{"formula": "AgSc(SeO4)2", "sg": "C2/m, No. 12", "case": "at a temperature of 300 K", "xc": "DFT-r2SCAN", "median free path of the heat carriers [nm]": 1.7, "median lifetime of the phonons responsible for heat conduction [ps]": 0.88}
{"formula": "Ba3P4O13", "sg": "P-1", "case": "at 300 K", "xc": "DFT-r2SCAN", "median free path of the heat carriers [nm]": 3.8, "median lifetime of the phonons responsible for heat conduction [ps]": 2.3}
{"formula": "BaV3O8", "sg": "P21/m, No. 11", "case": "at a temperature of 300 K", "xc": "r2SCAN+U", "median free path of the heat carriers [nm]": 1.6, "median lifetime of the phonons responsible for heat conduction [ps]": 0.76}
{"formula": "Ca3Rh(CN)3", "sg": "P63/m, No. 176", "case": "at a temperature of 300 K", "xc": "DFT-r2SCAN", "median free path of the heat carriers [nm]": 18, "median lifetime of the phonons responsible for heat conduction [ps]": 5.8}
{"formula": "cubic dysprosium oxide", "case": "at a temperature of 300 K", "xc": "DFT-r2SCAN", "median free path of the heat carriers [nm]": 150, "median vg of heat-carrying phonons [km s⁻¹]": 2.6, "median lifetime of the phonons responsible for heat conduction [ps]": 49}
{"formula": "CuAuF6", "sg": "R-3, No. 148", "case": "at a temperature of 300 K", "xc": "DFT-r2SCAN", "median free path of the heat carriers [nm]": 23, "median vg of heat-carrying phonons [km s⁻¹]": 2.7, "median lifetime of the phonons responsible for heat conduction [ps]": 8.1}
{"formula": "KEr(SO4)2", "sg": "P21/c", "case": "at 300 K", "xc": "DFT-r2SCAN", "median free path of the heat carriers [nm]": 8.3, "median lifetime of the phonons responsible for heat conduction [ps]": 3.5}
{"formula": "scheelite-type NaTcO4", "sg": "I41/a", "case": "at 300 K", "xc": "DFT-r2SCAN", "median free path of the heat carriers [nm]": 3.4, "median lifetime of the phonons responsible for heat conduction [ps]": 2.1}
{"formula": "A-site-ordered perovskite CaCu3Mn4O12", "case": "at a temperature of 600 K", "xc": "r2SCAN+U", "median free path of the heat carriers [nm]": 31, "median vg of heat-carrying phonons [km s⁻¹]": 4.4, "median lifetime of the phonons responsible for heat conduction [ps]": 6.8}
{"formula": "RbCr(SO4)2", "sg": "P-3, No. 147", "case": "at a temperature of 300 K", "xc": "r2SCAN+U", "median free path of the heat carriers [nm]": 5.9, "median lifetime of the phonons responsible for heat conduction [ps]": 2.3}
{"formula": "Ca3Ga2Si3O12", "sg": "Ia-3d", "case": "at 600 K", "xc": "DFT-r2SCAN", "median free path of the heat carriers [nm]": 25, "median vg of heat-carrying phonons [km s⁻¹]": 4.5, "median lifetime of the phonons responsible for heat conduction [ps]": 5.5}
{"formula": "Sr5O(PO4)3", "sg": "P63/m, No. 176", "case": "at a temperature of 300 K", "xc": "DFT-r2SCAN", "median free path of the heat carriers [nm]": 18, "median lifetime of the phonons responsible for heat conduction [ps]": 5.5}